Computed values

* Co4MgZr [F-43m], Al_{Mg} defect, 1 in 4: DFT-PBEsol (remark: doubtful) total spin moment per cell 11.21 Bohr magnetons
* AlGe3La2Pt4 [P-4m2], Ba_{La} defect, 1 in 8: HISS near-Fermi-level density of states (DOS, window half-width ≈ 0.4 eV) 0.396 states/eV per atom
* TaPd9Sb2 [P4/mmm]: r2SCAN-L near-Fermi-level density of states (DOS, window half-width ≈ 0.4 eV) 0.517 states/eV per atom
* Al3Co2Pt, (110) thin film, about 8 Å thick (on the ordered crystal's own axes), with Ru for the outermost Al: HISS calculated band-gap energy 0.00 eV
* PbS4Se2Sn5 [C2]: mBEEF volume per atom 26.7 Å³/atom
* Co3Si4 [C2/m]: DFT-PBEsol heat of formation -0.45 eV/atom
* ordered Ba0.5Sr1.5HfSe4 [Pm]: DFT-HSE06 volume per atom 31.6 Å³/atom
* FeMn4Ta5 [P4/mmm], (1 1 0) surface, 4.3 Å film: DFT-HSE06 near-Fermi-level density of states (DOS, window half-width ≈ 0.2 eV) 0.570 states/eV per atom, largest single-site spin moment (m_max) 3.165 Bohr magnetons
* BiCuMnSe3 [P21/m], (0 0 1) surface, 16.5 Å film: HISS (remark: not the ground state) largest single-site spin moment (m_max) 4.633 Bohr magnetons
* HfNb2Sb [Cmcm]: r2SCAN+SOC (remark: doubtful: it includes the strain energy of another functional's geometry) heat of formation -0.34 eV/atom
* Se2W, two-dimensional (2D) nanosheet: MS2 electron affinity 3.72 eV
* ordered Mn2Ga0.5Al0.5 [Cmmm], (1 0 0) surface, 7.8 Å film: DFT-HSE06 magnetic moment 2.45 μB/atom
* As3Y2Zr [I4/mmm], (1 1 0) surface, 11.3 Å film: DFT-PBEsol electron work function 3.67 eV
* InSe4Sn3 [P4/mmm], (1 1 0) surface, 8.9 Å film: DFT-r2SCAN ⟨dNN⟩ 2.864 Å, separation of the film's two opposite outermost atomic planes 5.869 Å, shortest interatomic distance 2.610 Å
* Ge5Si2 [Cm], neutral Ge vacancy (site 7 of 10), 42-atom cell, Ge-rich: DFT-PBEsol (remark: doubtful) E_f 2.50 eV
* GeMn2Ni3 [R-3m], Al_{Ge} defect, 1 in 4: DFT-r2SCAN near-Fermi-level density of states (DOS, window half-width ≈ 0.4 eV) 0.534 states/eV per atom, DOS spin polarization near EF -21.09 %, total spin moment per cell 35.77 Bohr magnetons, largest single-site spin moment (m_max) 4.013 Bohr magnetons
* BaGaO8P2 [C2/m], Se_{P} defect, 1 in 8: DFT-HSE06 (remark: doubtful: the average over energy may be far from the value at the Fermi level itself, and can even change the other way) near-Fermi-level density of states (DOS, window half-width ≈ 0.4 eV) 0.403 states/eV per atom
* Fr2AsCl5 [I4mm], Te substituting for Cl (site 2 of 2), 1 in 20: DFT-PBEsol total spin moment per cell 1 Bohr magnetons, largest single-site spin moment (m_max) 0.470 Bohr magnetons
* Hf2MgS4 [C2/m], (0 0 1) surface, 11.0 Å film: DFT-PBEsol surface energy σ 1.72 J m-2
* PdPtRhSn [Pmmm], Rh_{Sn}^0 defect, 32-atom cell: DFT-PBEsol near-Fermi-level density of states (DOS, window half-width ≈ 0.4 eV) 0.961 states/eV per atom
* Ga2MgTe4 [I-42m]: optB86b-vdW (remark: doubtful) hole conductivity effective mass (directional harmonic mean) 0.240 m_e
* AuBa2Ca [P4/mmm]: optB88-vdW near-Fermi-level density of states (DOS, window half-width ≈ 0.4 eV) 1.012 states/eV per atom
* InRu2Y3 [P4/mmm], (1 0 1) surface, 9.8 Å film: DFT-HSE06 (remark: doubtful: it includes the strain energy of another functional's geometry) surface energy σ 1.63 J m-2
* Ca3GeN3 [R-3], V_{Ca}^0 defect, 28-atom cell, from the pure elements: DFT-r2SCAN E_f 3.54 eV
* ordered WVS3.5Se0.5 [Cm], Vac_{W}^0 defect (next to 5 S and 1 Se), 24-atom cell: r2SCAN+D3(BJ) mean radial shift ⟨Δr⟩ of the defect's first neighbours (negative if inward) 0.015 Å, maximum change in position of a host atom 0.475 Å
* Bi2CaNbO8 [Cmmm]: DFT-HSE06 calculated band-gap energy 0.00 eV
* Al3CuNb2 [R-3m], Cu_{Al}^0 defect, 24-atom cell, from the pure elements: PET-OMat-S (machine-learned potential) E_f 0.22 eV
* RhPt2Al3 [P4/mmm], (110) surface, 6.2 Å film: DFT-PBEsol electron work function 4.96 eV
* BaRh2In5 [Immm], (010) surface, 15.6 Å film: DFT-HSE06 electron work function 3.58 eV
* SrRhO6At [P312], neutral Sr interstitial, 27-atom cell: DFT-r2SCAN maximum change in position of a host atom 0.402 Å
* AsSc [P63/mmc], Hf_{Sc} defect, 1 in 16: vdW-DF2 near-Fermi-level density of states (DOS, window half-width ≈ 0.4 eV) 0.257 states/eV per atom
* IrRh3 [Pmmm], Rh_{Ir}^0 defect, 32-atom cell: DFT-r2SCAN near-Fermi-level density of states (DOS, window half-width ≈ 0.4 eV) 1.209 states/eV per atom